Within r2SCAN+rVV10, a freestanding ZrO₂ membrane with (111) faces and 6 cation layers, derived from the monoclinic P21/c polymorph (unpassivated slab, 1 Al in place of Zr and 1 interstitial H per 49 Å² in-plane cell, dopants in the second cation plane from the surface) (remark: not checked against measurements) is found to have an ECN_av(Al) of 5.9, an average bond length d_avg at the Al site of 1.931 Å, a ⟨q_Bader⟩ of Al of 2.52 e, a shortest Al–H distance of 2.23 Å and a change in bond vectors far from the dopant atoms (mean) of 0.03 Å.